DFT results

Compound & Space group & Case & Method & Remark & Formation energy [eV atom⁻¹] \\
\hline
orthorhombic Ge$_2$Hf$_2$TaV & #71 & - & r2SCAN & - & -0.67 \\
hexagonal CCdZr$_2$ & #194 & - & r2SCAN & - & -0.66 \\
tetragonal Pt$_6$SbTa & #123 & - & PBEsol & - & -0.41 \\
hexagonal Mo$_2$Se$_6$W & #187 & - & rev-vdW-DF2 & - & -0.63 \\
monoclinic Al$_2$AsGa$_2$N$_2$P & #8 & - & MACE-MPA-0 (machine-learned potential) & doubtful: it relaxed to a cell whose proportions differ from the given one's by over 8% & -0.48 \\
monoclinic Be$_2$Mg$_5$S$_8$Zn & #5 & - & r2SCAN & - & -1.43 \\
trigonal B$_2$BaF$_2$O$_3$ & #157 & - & HSE06 & doubtful: it includes the strain energy of another functional's geometry & -3.11 \\
BaCuZn2 & R3m & - & r2SCAN & - & -0.19 \\
orthorhombic S$_2$ScSr & #74 & C2/m order & r2SCAN & - & -2.16 \\
stannite-type Cu2HgSnTe4 & - & - & optPBE-vdW & - & -0.12 \\
Hf4CO & Cmmm & - & MS-B86bl & doubtful: it includes the strain energy of another functional's geometry & -1.17 \\
cubic CRu$_6$Sc$_2$ & #225 & - & AM05 & doubtful: it includes the strain energy of another functional's geometry & -0.17 \\
orthorhombic RhTa$_3$ & #63 & - & r²SCAN+SOC & - & -0.23 \\
orthorhombic GeHf$_3$SiTa & #40 & - & r2SCAN & - & -0.69 \\
tetragonal CaZn & #123 & - & SevenNet-l3i5 (machine-learned potential) & - & -0.24 \\
Hf2TaRu & P4/mmm & - & RPA@PBEsol & doubtful: it includes the strain energy of another functional's geometry & -0.31 \\
orthorhombic CTe$_2$ (carbon ditelluride) & #62 & - & PBEsol & doubtful: it includes the strain energy of another functional's geometry & 1.30 \\
MgHg3SeTe3 & R3m & - & LDA & - & -0.37 \\
orthorhombic Ag$_5$Pt$_3$ & #65 & - & PBEsol & - & 0.04 \\
orthorhombic ClGa$_2$IS$_2$ & #25 & - & SCAN+rVV10 & doubtful: it includes the strain energy of another functional's geometry & -0.77 \\
trigonal Al$_3$NiTi & #156 & - & HSE06 & doubtful: it includes the strain energy of another functional's geometry & -0.32 \\
orthorhombic GeMn$_4$Os & #65 & - & HSE06 & doubtful & 0.15 \\
orthorhombic Al$_3$InPSb$_3$ & #25 & - & MACE-MPA-0 (machine-learned potential) & - & -0.21 \\
tetragonal Co$_2$MnNi & #123 & - & PET-OMat-S (machine-learned potential) & not the ground state & 0.04 \\